Calculated properties

Within HSE06, the (100) surface of Ti2VO6 (space group Pnnm) (9.3 Å film) is found to have an ionization energy of 6.28 eV. Within MS-PBEl, a neutral native La interstitial in LaSc3Zn4 (space group P4/mmm) (32-atom simulation cell, with respect to the elemental phases) (remark: doubtful: it includes the strain energy of another functional's geometry) is found to have a formation enthalpy of 3.65 eV. Within MACE-MPA-0 (machine-learned potential), Zn replacing Al (next to 3 As and 1 P) in Al2BPAs2 (space group P3m1) (sublattice concentration 1/8) is found to have a ΔE_sub of 0.74 eV. Within PBEsol, a (010)-oriented film of Au2Zn2Al (with a thickness of about 14 Å, orientation given in the ordered crystal's own axes) is found to have a density of states within about 0.2 eV of the Fermi energy of 0.367 states/eV per atom. Within HSE06, In4SbTe3 (space group I4/mmm) is found to have a computed Eg of 0.00 eV. CaNi2In2 (space group I4/mmm) was studied in PBEsol+DMFT, where its max. long-lived d moment (PM state) equals 0.085 μ_B, its largest instantaneous d-shell magnetic moment equals 0.966 μ_B and its mass enhancement m*/m equals 1.314. Within PBEsol, ordered FrBr0.8I0.2 (space group Immm) is found to have a volume per atom of 51.3 Å³/atom. Within optPBE-vdW, scandium dioxide (space group C2/m) is found to have a volume per atom of 10.9 Å³/atom. Within r2SCAN, neutral H in an interstitial position in ZrNbTe4 (space group P-3m1) (24-atom simulation cell, with respect to the elemental phases) (remark: doubtful: it includes the strain energy of another functional's geometry) is found to have a formation enthalpy of 0.17 eV. Within r2SCAN, Al substituting for Mo in Mo2Ga2C (space group P63/mmc) (1 in 16) is found to have a density of states within about 0.4 eV of the Fermi energy of 0.393 states/eV per atom. the (111) Ni6In2C surface (space group Fm-3m) (4.3 Å thick film) was studied in PBEsol, where its density of states within about 0.2 eV of the Fermi energy equals 0.489 states/eV per atom. Within PBEsol, Co replacing Pt in TaPt (space group P4/nmm) (sublattice concentration 1/16) is found to have a ΔE_sub of 1.10 eV. A (110)-oriented film of Mn4FePtNi4 (film thickness ~9 Å, plane indexed on the ordered lattice, Cr replacing the outermost Mn atoms) was studied in PBEsol, where its workfunction equals 4.19 eV. Within r2SCAN, PdPtCuAl (space group Fmmm) is found to have a mass per unit volume of 11.92 g/cm^3, a mean nearest-neighbour (NN) spacing of 2.618 Å, a lattice parameter along the a axis of 5.759 Å, a b of 6.664 Å, a unit-cell edge length c of 11.38 Å and a Pt–neighbour distance averaged over the 12 closest atoms of 2.702 Å. Within LDA, Pb2RuBiO6 (space group P21/c) (remark: not the ground state; doubtful: it includes the strain energy of another functional's geometry) is found to have an enthalpy of formation of -1.36 eV/atom. Within HSE12, the (100) MnCo4Ni4 surface (space group I4/mmm) (11.1 Å thick film) is found to have a computed Eg of 0.00 eV.